Crystal	Symmetry	Theory	Result
K5Li2NdF10	Pnma, #62	r2SCAN	nearest neighbours (Li–F) 1.79 Å; nearest neighbours (Nd–F) 2.34 Å; nearest neighbours (K–F) 2.56 Å
YPd4Au5	C2/m, #12	r2SCAN	colour CIELAB (L*) 80; colour CIELAB (a*) -1; colour CIELAB (b*) 5; colour CIELAB (C*) 5
TiRhGe	P-62m, #189	r2SCAN	electrons per atom (filled shells, Ge 4p) 3.1; band centre from the Fermi level (filled shells, Ge 4p) -3.84 eV
KSnS4	P2_1/c, #14	r2SCAN+rVV10	elastic constant (C46) 6.5 GPa
C2H4N6O4	P-1, #2	r2SCAN+rVV10	mean Bader charge (C) 0.92 e; mean Bader charge (H) 0.50 e; mean Bader charge (O) -0.47 e; mean Bader charge (N) -0.33 e
Ni2In3	P-3m1, #164	r2SCAN	reflectance (450 nm) 49 %; reflectance (550 nm) 51 %; reflectance (633 nm) 53 %; reflectance (650 nm) 52 %
C10H10Br2Cl4CoN2	P-1, #2	r2SCAN+rVV10	energy above hull 209 meV/atom; cohesive energy 4.49 eV/atom; density 2.14 g/cm³
BaZn2SnSi	I4mm, #107	r2SCAN	plasma frequency 3.58 eV; rms Fermi velocity 7.88 ×10⁵ m/s; resistivity times mean free path 31.6 ×10⁻¹⁶ Ω m²; lowest plasma frequency 2.77 eV; highest plasma frequency 3.93 eV; resistivity times mean free path along best axis 27.3 ×10⁻¹⁶ Ω m²
C8H10Mn3N8O10	P2_1/c, #14	r2SCAN+rVV10	net moment 0.00 μB per atom
Ba3ZnSb2O9	P-3m1, #164	r2SCAN	elastic constant (C11) 259 GPa; elastic constant (C12) 85.1 GPa; elastic constant (C13) 72.8 GPa; elastic constant (C33) 278 GPa; elastic constant (C44) 64.8 GPa; elastic constant (C14) 20.7 GPa
Cs2NaSmF6	Fm-3m	r2SCAN	energy of formation -3.56 eV per atom
Li2La3Pb4	C2/m	r2SCAN	plasma frequency 2.28 eV; rms Fermi velocity 3.60 ×10⁵ m/s; resistivity times mean free path 36.8 ×10⁻¹⁶ Ω m²; lowest plasma frequency 1.97 eV; highest plasma frequency 2.55 eV; resistivity times mean free path along best axis 31.7 ×10⁻¹⁶ Ω m²
LuMn4Al8	I4/mmm, #139	r2SCAN	bulk modulus 98 GPa
CaCuScS3	P2_1/m, #11	r2SCAN	bulk modulus 68 GPa
Sc2ZrP3	Pnma, #62	r2SCAN	energy of formation -1.66 eV per atom
La2NiPt3Zn4	P-4m2, #115	r2SCAN	mean Bader charge (La) 1.65 e; mean Bader charge (Ni) -0.24 e; mean Bader charge (Pt) -1.32 e; mean Bader charge (Zn) 0.23 e
bismuth pyrotitanate (Bi2Ti2O7)	Ima2, #46	r2SCAN	electron mass (along a) 3.4 m_e; electron mass (along b) 5.6 m_e; electron mass (along c) 7.6 m_e
KTb(SeO4)2	P-3, #147	r2SCAN	mean Bader charge (K) 0.90 e; mean Bader charge (Tb) 2.34 e; mean Bader charge (Se) 3.03 e; mean Bader charge (O) -1.16 e
Rb2Am3O6	C2/m, #12	r2SCAN	states at Fermi level with spin-orbit coupling 0.26 per eV per atom
K3SmEr2O6	C2/m	r2SCAN	distance to the next valence band 0.00 eV
CsBiVCl6	P312, #149	r2SCAN+U+rVV10	field gradient Vzz (Cs) -6.33 ×10²¹ V/m²; field gradient's asymmetry (Cs) 0.00; quadrupole coupling size (Cs) 0.525 MHz; highest NQR line (Cs) 0.112 MHz; field gradient Vzz (Bi) 5.07 ×10²¹ V/m²; field gradient's asymmetry (Bi) 0.00
Au2SiTe3	Cc, #9	r2SCAN+rVV10	energy above hull 72 meV/atom; cohesive energy 3.34 eV/atom; density 8.00 g/cm³; formation energy with spin-orbit coupling 0.010 eV/atom
K2Cr2PuS6	C2/m, #12	r2SCAN	field gradient Vzz (K) -2.75 ×10²¹ V/m²; field gradient's asymmetry (K) 0.08; quadrupole coupling size (K) 4.01 MHz; highest NQR line (K) 2.01 MHz; field gradient Vzz (Cr) -0.41 ×10²¹ V/m²; field gradient's asymmetry (Cr) 0.20
ScP2O7	P2_1, #4	r2SCAN	field gradient Vzz (Sc) -1.14 ×10²¹ V/m²; field gradient's asymmetry (Sc) 0.90; quadrupole coupling size (Sc) 6.06 MHz; highest NQR line (Sc) 1.19 MHz